Simulation summary

Q: What does HSE give for the Th₂Ge(101) surface (I4/mcm, #140) (6.9 Å film)?
A: The work function φ is 2.93 eV.

Task: estimate the SG4 result for a (110) thin film of Ta₂AuAl (about 8 Å thick).
Answer: work function φ 4.48 eV

Q: What does HISS give for the Co₄ZnGa₃(110) surface (P4/mmm, #123) (8.0 Å film) (remark: doubtful)?
A: The work function φ is 4.42 eV.

Q: What does GGA-PBEsol give for a (010) thin film of W₂Ga₂Al₇ (about 12 Å thick (on the ordered crystal's own axes), with In for the outermost Ga)?
A: The work function φ is 4.29 eV.

Task: estimate the HSE result for the (100) surface of MgLaZnIn2 (I-4m2) (6.7 Å film).
Answer: work function φ 3.67 eV

Q: What does r²SCAN give for the Sc₂Cu₂Bi(101) surface (P4/mbm, #127) (6.7 Å film)?
A: The work function φ is 3.11 eV.

Task: estimate the GGA-PBEsol result for the CaYPd₄Al₂(112̄0) surface (P6̄m2, #187) (8.6 Å film).
Answer: work function φ 3.84 eV

Q: What does BLYP give for the V₂Pt₃Zn(110) surface (P4/mmm, #123) (5.8 Å film)?
A: The work function φ is 4.24 eV.

Task: estimate the rVV10 result for an atomically thin sheet of NbWSSe₃ (Pmn2₁, #31) (4 layers) (remark: doubtful).
Answer: work function φ 5.65 eV

Q: What does HSE give for a (100) thin film of Ta₆Ru₅Rh (about 12 Å thick ({110} on the underlying tetragonal axes), with Co for the outermost Ru)?
A: The work function φ is 4.18 eV.

Q: What does r²SCAN give for the (11-20) surface of Mn3Fe4 (R3m) (6.1 Å film) (remark: not the ground state)?
A: The work function φ is 3.73 eV.

Q: What does HSE12 give for a (110) thin film of Sc₃RuAg₂ (about 9 Å thick (on the ordered crystal's own axes), with Mg for the outermost Ag)?
A: The work function φ is 4.17 eV.

Q: What does DFT-LDA give for a (001) thin film of Ti₂Rh₃ (about 8 Å thick, with Ni for the outermost Rh)?
A: The work function φ is 5.29 eV.

Q: What does r²SCAN give for the (10-10) surface of La2Zn6Ge3 (P-62m) (6.6 Å film)?
A: The work function φ is 3.24 eV.

Task: estimate the GGA-PBEsol result for the CrZrCN(112̄0) surface (R3m, #160) (9.4 Å film) (remark: not the ground state; doubtful).
Answer: work function φ 3.21 eV

Q: What does r²SCAN give for a (001) thin film of ScGaAl (about 8 Å thick (on the ordered crystal's own axes), with Ge for the outermost Ga)?
A: The work function φ is 3.15 eV.